Q: What does PBEsol on r²SCAN geometries give for ruthenium vacancy hopping in cubic ruthenium aluminide [Pm$\bar{3}$m] (self-diffusion) (remark: not checked against measurements; activation energies built on it missed their lab check)?
A: The migration barrier (in all three dimensions) is 2.30 eV.

Q: What does PBEsol give for the band of the antisymmetric C-H stretch of CH3 bonded to C (4 modes per cell) at the reacting site after the step AlMe2(OiPr) → AlMe(OiPr)* + Me* on bare Mo(110) surface (1.1 nm² cell) (remark: such values missed their lab check in r2SCAN+rVV10; the product may have lower forms)?
A: The harmonic wavenumber (intensity-weighted mean) is 3008 cm-1.

Task: estimate the harmonic transition-state theory on rev-vdW-DF2 result for the reaction Rh(hfac)(CO)2* → Rh(CO)2* + hfac* on Rh(211) precovered with 5.6 CH3 per nm² (1.78 nm² cell, hfac: hexafluoroacetylacetonate) (remark: this method missed its lab check on clean surfaces' barriers; a lower path may have been missed; only an estimate, as no saddle converged; may be too fast, as any rise to the separated fragments isn't counted; DFT didn't follow the whole path).
Answer: log10 of the forward rate constant in s⁻¹ (200 °C) 4.5, log10 of the forward rate constant in s⁻¹ (300 °C) 5.7, log10 of the forward rate constant in s⁻¹ (400 °C) 6.7 and log10 of the reaction probability per collision from the gas (300 °C, if the layer doesn't block it) 0.0

Task: estimate the ωB97X-D3(BJ) result for the first-order saddle point on the gas-phase protolysis pathway from SiCl$_2$(OCH$_3$)$_2$ + CH$_3$OH to SiCl(OCH$_3$)$_3$ + HCl (singlet path).
Answer: magnitude of the imaginary frequency 48 cm-1 and total Hirshfeld charge on the first reactant's atoms -0.27 e

Q: What does DD-r²SCAN give for Mg on Hf's site next to Sc on Hf's site in monoclinic HfO2 [P21/c] (in its lowest form at each charge) (remark: not checked against measurements)?
A: The relaxation volume (charge 0) is 1.9 Å³.

Task: estimate the HSE06 on r²SCAN geometries result for an O atom (bonded to 3 In and 1 Ga; 2.61 Å from the defect) at an O vacancy with one H 3.6 Å away (charge -1; as H on metal; the missing O was bonded to 3 In and 1 Ga; the metals nearest to the vacant site are Ga at 1.3 Å, In at 1.7 Å, In at 2.6 Å, In at 2.6 Å and In at 3.7 Å) in amorphous In-Ga oxide (In:Ga = 3:1) (remark: such values missed their lab check; a learned potential made the glass; metals trap two of the electrons, and in HSE06 such forms are almost never as stable as charge +1).
Answer: quadrupole coupling C_Q of ¹⁷O 2.94 MHz

Q: What does HSE06 on r²SCAN+rVV10 geometries give for layered hexagonal (held flat) AlN with Ca on 16.7% of the cation sites and Zr on 16.7% of the cation sites (clamped to the wurtzite phase's (0001) plane at +3% biaxial strain, one quasi-random Al32Ca8Zr8N48 cell) (remark: not checked against measurements)?
A: The energy relative to the wurtzite film is 150.9 meV per formula unit.

Q: What does r²SCAN+rVV10 give for the etch step (*AsH)(*Cl)InCl2 → the surface without it + InCl3(g) (InCl3 leaving; once the site has reacted with 3 HCl) on bare InAs(110) (1.57 nm² cell)?
A: The zero-point correction to the reaction energy (to the separated products) is -0.03 eV.

Q: What does HSE06 give for a vacancy of Si next to interstitial H in zinc-blende SiGe [F-43m] (an ordered alloy, net spin 2 μB at charge -1 and 1 μB at charge -2) (remark: the spin is unsure; such energies were too low in their lab check)?
A: The vertical emission energy if radiative (electron capture at charge -1) is 0.09 eV, the vertical photoionization energy (electron release from charge -2) is 0.40 eV, the vertical emission energy if radiative (hole capture at charge -2) is 0.69 eV and the vertical photoionization energy (hole release from charge -1) is 1.01 eV.

Q: What does r²SCAN-D4/SMD//B3LYP-D4 give for Si–F bond cleavage in Si(OH)$_3$-F by OH⁻ in aqueous solution (no further explicit waters, etchant at 1 mol/L, associative path) (remark: this method missed its lab check; with so few waters the barrier may be far off)?
A: The Gibbs energy barrier at 25 °C (largest rise from the reactants or any minimum reached first) is 56.0 kJ/mol and the log10 of the Eyring rate per bond in s⁻¹ (25 °C, 1 mol/L of etchant) is 3.0.

Q: What does ωB97M-V/SMD//B3LYP-D4 give for the aqueous cleavage of the Mo-O bond of MoO2(OH)-OMoO2OH (a cluster model of MoO3) by HF (3 further explicit waters, etchant at 1 mol/L, a path on which the metal first binds the new group) (remark: this method missed its lab check; includes the metal's uptake of water; the metal may hold too few waters; forms with a further bridge, which can be much lower, were left out)?
A: The Gibbs energy of the reactant complex relative to the separated reactants (25 °C) is 12.2 kJ/mol, the Gibbs energy of the second transition state relative to the separated reactants (Mo-O breaks and H transfer, 25 °C) is 12.7 kJ/mol and the Gibbs energy of the product complex relative to the separated reactants (25 °C) is 4.6 kJ/mol.

Task: estimate the r²SCAN+rVV10 result for a gain peak (mostly the antisymmetric deformation of CH3 bonded to C) in the infrared difference spectrum (after less before, reacting groups only, field normal to the surface, 20 cm-1 line width) of the step Si-H* + Ir(acac)3 → Si-Ir(acac)2* + Hacac on (2×1)-reconstructed Si(100) surface with each dimer atom capped by a single H (1.2 nm² cell) (remark: not checked against measurements; the product may have lower forms).
Answer: infrared intensity gained (per cell, as that of one line of the same height) 25 km/mol